MoCo (space group P4/mmm), (201) surface plane by DFT (r2SCAN) → work function 4.51 eV
CoPd6AuSe4S4 (space group P-4), (100) surface plane by DFT-PBEsol → work function 5.12 eV
hexagonal Mn5Ge3 (space group P63/mcm), (11-22) surface by DFT-PBEsol → work function 4.39 eV
Mn2Co3 (space group R-3m), (11-20) surface plane by DFT (r2SCAN) → work function 4.48 eV
V2Fe4ZnSi (space group P4/mmm), (112) surface plane by DFT (r2SCAN) → work function 4.65 eV
SrSi8 (space group P-3m1), (01-11) surface plane by DFT (r2SCAN) → work function 4.42 eV
Ti2VGa (space group F-43m), (110) surface plane by DFT (r2SCAN) → work function 4.08 eV
ZrTiCr2Ge2 (space group P21/m), (111) surface by DFT (r2SCAN) → work function 3.84 eV